Task: estimate the r²SCAN+rVV10 with HSE06 band edges result for hexagonal aluminum nitride (0001)A/4H silicon carbide (0001)B, lattice match 4.
Answer: valence band offset E_v(AlN) − E_v(SiC) -1.02 eV and conduction band offset E_c(AlN) − E_c(SiC) 1.48 eV

Q: What does r²SCAN+rVV10 with HSE06 band edges give for R-3c Al2O3(0001) on Fm-3m TmN(100) (remark: 4f levels left out)?
A: The valence band offset E_v(Al₂O₃) − E_v(TmN) is -4.06 eV and the conduction band offset E_c(Al₂O₃) − E_c(TmN) is 3.20 eV.

Task: estimate the r²SCAN+rVV10 with HSE06 band edges result for cubic rubidium hydride (100)/monoclinic arsenic triselenide (010).
Answer: valence band offset E_v(RbH) − E_v(As₂Se₃) -0.135 eV and conduction band offset E_c(RbH) − E_c(As₂Se₃) 1.80 eV

Q: What does r²SCAN+rVV10 with HSE06 band edges give for Fm-3m AgBr(100) on Pm-3m SrZrO3(100)?
A: The valence band offset E_v(AgBr) − E_v(SrZrO₃) is 1.46 eV and the conduction band offset E_c(AgBr) − E_c(SrZrO₃) is -1.44 eV.

Q: What does r²SCAN+rVV10 with HSE06 band edges give for F-43m ZnSe(111)A on P63mc CdBr2(0001) [4H polytype]?
A: The valence band offset E_v(ZnSe) − E_v(CdBr₂) is 2.79 eV and the conduction band offset E_c(ZnSe) − E_c(CdBr₂) is 1.24 eV.

Q: What does r²SCAN+rVV10 with HSE06 band edges give for Fm-3m PbSe(111) on R-3m GeSb2Te4(0001)?
A: The valence band offset E_v(PbSe) − E_v(GeSb₂Te₄) is 0.391 eV and the conduction band offset E_c(PbSe) − E_c(GeSb₂Te₄) is 0.474 eV.

Task: estimate the r²SCAN+rVV10 with HSE06 band edges result for monoclinic neodymium phosphate (010)/cubic silicon(110) (remark: 4f levels left out).
Answer: valence band offset E_v(NdPO₄) − E_v(Si) -3.66 eV and conduction band offset E_c(NdPO₄) − E_c(Si) 2.74 eV

Task: estimate the r²SCAN+rVV10 with HSE06 band edges result for cubic calcium fluoride (111)/cubic lithium bromide (100).
Answer: valence band offset E_v(CaF₂) − E_v(LiBr) -3.49 eV and conduction band offset E_c(CaF₂) − E_c(LiBr) -0.131 eV

Task: estimate the r²SCAN+rVV10 with HSE06 band edges result for orthorhombic strontium carbonate (001)/tetragonal SrAu₂O₄(100).
Answer: valence band offset E_v(SrCO₃) − E_v(SrAu₂O₄) -0.928 eV and conduction band offset E_c(SrCO₃) − E_c(SrAu₂O₄) 2.35 eV

Q: What does r²SCAN+rVV10 with HSE06 band edges give for F-43m CdSe(110) on Ia-3 Y2O3(110)?
A: The valence band offset E_v(CdSe) − E_v(Y₂O₃) is 1.21 eV and the conduction band offset E_c(CdSe) − E_c(Y₂O₃) is -3.08 eV.

Task: estimate the r²SCAN+rVV10 with HSE06 band edges result for hexagonal cadmium sulfide (11-20)/tetragonal manganese(II) fluoride (110).
Answer: valence band offset E_v(CdS) − E_v(MnF₂) 0.569 eV and conduction band offset E_c(CdS) − E_c(MnF₂) -2.06 eV

Q: What does r²SCAN+rVV10 with HSE06 band edges give for cubic sodium chloride (100)/orthorhombic Ba₃P₄(010)?
A: The valence band offset E_v(NaCl) − E_v(Ba₃P₄) is -4.02 eV and the conduction band offset E_c(NaCl) − E_c(Ba₃P₄) is 1.59 eV.

Task: estimate the r²SCAN+rVV10 with HSE06 band edges result for cubic zinc sulfide (110)/tetragonal bismuth oxyselenide (101), lattice match 2.
Answer: valence band offset E_v(ZnS) − E_v(Bi₂O₂Se) -0.473 eV and conduction band offset E_c(ZnS) − E_c(Bi₂O₂Se) 1.98 eV

Task: estimate the r²SCAN+rVV10 with HSE06 band edges result for cubic lithium fluoride (100)/tetragonal lanthanum copper oxyselenide (102).
Answer: valence band offset E_v(LiF) − E_v(LaCuOSe) -5.38 eV and conduction band offset E_c(LiF) − E_c(LaCuOSe) 3.85 eV

Q: What does r²SCAN+rVV10 with HSE06 band edges give for Pmna PdP2O6(210) on P63/mmc BN(0001)?
A: The valence band offset E_v(PdP₂O₆) − E_v(BN) is -1.52 eV and the conduction band offset E_c(PdP₂O₆) − E_c(BN) is -3.08 eV.

Q: What does r²SCAN+rVV10 with HSE06 band edges give for cubic indium phosphide (111)B/rhombohedral bismuth selenide (0001)?
A: The valence band offset E_v(InP) − E_v(Bi₂Se₃) is 0.855 eV and the conduction band offset E_c(InP) − E_c(Bi₂Se₃) is 2.02 eV.